We ran PBEsol on perovskite BaTiO3 with 1 Y for Ti and 1 interstitial H in 8 formula units (lowest arrangement found, stress-free, space group P1) (remark: not checked against measurements) and found that its lowest optical phonon frequency at q = 0 (41-atom cell, no non-analytic correction) is 80 cm^-1 and its Gamma-point frequency of the top optical branch (41-atom cell, nonanalytic term omitted) is 3022 cm^-1.
We ran PBEsol on perovskite SrTiO3 with 4 Ba for Sr and 4 Zr for Ti in 8 formula units (one quasi-random cell, stress-free, space group P1) (remark: not checked against measurements) and found that its lowest optical phonon frequency at q = 0 (40-atom cell, no non-analytic correction) is 58 cm^-1 and its Gamma-point frequency of the top optical branch (40-atom cell, nonanalytic term omitted) is 813 cm^-1.
When Sr5Ti4O13 (Ruddlesden–Popper) with 2 Al-for-Ti substitution(s) and 1 O vacancy per 2 f.u. (relaxed to zero stress, lowest-energy configuration sampled, SG C2) is calculated with PBEsol (remark: not checked against measurements), the lowest optical phonon frequency at q = 0 (43-atom cell, no non-analytic correction) is 59 cm^-1 and the Gamma-point frequency of the top optical branch (43-atom cell, nonanalytic term omitted) is 840 cm^-1.
When BaZrO3 (perovskite, 8 f.u.) with Bi-for-Ba substitution (×2) and Ba vacancy (×1) (lowest-energy configuration found, relaxed to zero stress, space group P4mm) is calculated with PBEsol (remark: not checked against measurements), the lowest optical phonon frequency at q = 0 (39-atom cell, no non-analytic correction) is 48 cm^-1 and the Gamma-point frequency of the top optical branch (39-atom cell, nonanalytic term omitted) is 790 cm^-1.
When a perovskite-type CaTiO3/CaHfO3 superlattice with (111) interfaces (alternating 3 and 1 cation layers, stress-free, space group P21/c) is calculated with PBEsol (remark: not checked against measurements), the lowest optical phonon frequency at q = 0 (40-atom cell, no non-analytic correction) is 85 cm^-1 and the Gamma-point frequency of the top optical branch (40-atom cell, nonanalytic term omitted) is 810 cm^-1.
When bismuth- and potassium-codoped perovskite BaZrO3, 1 Bi and 1 K for Ba per 8 formula units (cell relaxed to zero stress, most favorable configuration found, in space group Pm) is calculated with PBEsol (remark: not checked against measurements), the lowest optical phonon frequency at q = 0 (40-atom cell, no non-analytic correction) is 50 cm^-1 and the Gamma-point frequency of the top optical branch (40-atom cell, nonanalytic term omitted) is 790 cm^-1.
We ran PBEsol on Ruddlesden-Popper Sr5Ti4O13 with 2 Pb for Sr in 2 formula units (lowest arrangement found, stress-free, space group P-1) (remark: not checked against measurements) and found that its lowest optical phonon frequency at q = 0 (44-atom cell, no non-analytic correction) is 41 cm^-1 and its Gamma-point frequency of the top optical branch (44-atom cell, nonanalytic term omitted) is 814 cm^-1.
When rutile TiO2 with 1 Gd for Ti and 1 Ta for Ti in 16 formula units (lowest arrangement found, stress-free, space group Cm) is calculated with PBEsol (remark: not checked against measurements; the rutile cell can't hold a distortion that may lower it), the lowest optical phonon frequency at q = 0 (48-atom cell, no non-analytic correction) is 39 cm^-1 and the Gamma-point frequency of the top optical branch (48-atom cell, nonanalytic term omitted) is 820 cm^-1.
We ran PBEsol on perovskite SrHfO3 with 2 In substituting for Hf and 1 O vacancy per 8 formula units (cell relaxed to zero stress, most favorable configuration found, in space group Pm) (remark: not checked against measurements) and found that its lowest optical phonon frequency at q = 0 (39-atom cell, no non-analytic correction) is 61 cm^-1 and its Gamma-point frequency of the top optical branch (39-atom cell, nonanalytic term omitted) is 795 cm^-1.
When rutile TiO2–GeO2 with (101) superlattice ordering (alternating 3 and 1 cation layers, stress-free, space group P21/c) is calculated with PBEsol (remark: not checked against measurements), the lowest optical phonon frequency at q = 0 (48-atom cell, no non-analytic correction) is 39 cm^-1 and the Gamma-point frequency of the top optical branch (48-atom cell, nonanalytic term omitted) is 797 cm^-1.
We ran PBEsol on (La, Li) co-doped BaZrO3 perovskite (1 La and 1 Li on Ba sites per 8 f.u.) (cell relaxed to zero stress, most favorable configuration found, in space group Pm) (remark: not checked against measurements) and found that its lowest optical phonon frequency at q = 0 (40-atom cell, no non-analytic correction) is 37 cm^-1 and its Gamma-point frequency of the top optical branch (40-atom cell, nonanalytic term omitted) is 786 cm^-1.
We ran PBEsol on CaTiO3 (perovskite, 8 f.u.) with In-for-Ti substitution (×1) and interstitial H (×1) (relaxed to zero stress, lowest-energy configuration sampled, SG P1) (remark: not checked against measurements) and found that its lowest optical phonon frequency at q = 0 (41-atom cell, no non-analytic correction) is 74 cm^-1 and its Gamma-point frequency of the top optical branch (41-atom cell, nonanalytic term omitted) is 2942 cm^-1.